methylated amorphous SiO2 (a model of SiOCH), with 2.8 Si-CH3 and 1.4 OH per nm², reaction O-H* + Ru(acac)3 → O-Ru(acac)2* + Hacac (Ru(acac)3 = tris(acetylacetonato)ruthenium) at a full inhibitor layer of (dimethylamino)trimethylsilane (bound by SiMe3(NMe2) + H* → SiC3H9* + C2H7N; 0.7 per nm²), 1.45 nm² cell, gas at 10 Pa / transition-state theory on r2SCAN+rVV10 (remark: not checked against measurements; an unconfirmed saddle; crowded by its periodic images; one patch of a glass that a learned potential made; the slab may have a lower form; with estimated vibrations) / activation energy of the reaction from the adsorbed state, from the local Arrhenius slope at 250 °C: 1.70 eV / log10(A / s⁻¹) for the reaction from the adsorbed state at 250 °C: 10.3 / log10 of the surface reaction rate constant relative to the adsorbed state, k in s⁻¹, T = 250 °C: -6.1